Within r²SCAN+U, FeScO3 [R3m] is found to have an E_form of -2.77 eV per atom.
K2PtI6 (potassium iodoplatinate) [P4/mnc] was studied in r²SCAN+rVV10, where its net magnetic moment μ equals 0.00 μB per atom.
Within DFT (r2SCAN), LiCaAlF6 (lithium calcium hexafluoroaluminate) [P6322] is found to have an E_form of -3.86 eV per atom.
Within hybrid DFT (HSE06), Cs3Sb2Te3 [R3] is found to have a theoretical bandgap energy of 2.07 eV.
Ag2CdGeS4 [I-42m] was studied in DFT (r2SCAN), where its E_form equals -0.43 eV per atom.
The (111) surface of YPd2Sn [Fm-3m] was studied in DFT (r2SCAN), where its WF equals 4.49 eV.
SrYbO2 [R-3m] was studied in DFT (r2SCAN), where its atomic volume equals 15.2 Å³ per atom.
MnScTiO4 [C2/m] was studied in r²SCAN+U, where its E_form equals -3.12 eV per atom.
Within r²SCAN+rVV10, PbICl (lead chloroiodide) [Pnma] is found to have a modulus of elasticity in shear of 12 GPa and an elastic modulus of 32 GPa.
Within DFT (r2SCAN), CsFe2O3F [P6322] is found to have a ρ_calc of 3.88 g/cm^3, an energy relative to competing phases of 78 meV/atom and an atomization energy per atom of 4.72 eV per atom.
AgMnF3 [P63/mmc] was studied in r²SCAN+U, where its net magnetic moment μ equals 0.00 μB per atom.
La4Cr3Ru3O18 [P-3] was studied in DFT (r2SCAN), where its largest atom-resolved magnetic moment equals 2.22 μ_B, its magnetization equals 0.00 T and its magnetic energy difference ΔE = E_other − E_FM (lowest-energy other order) equals -264.8 meV per magnetic atom.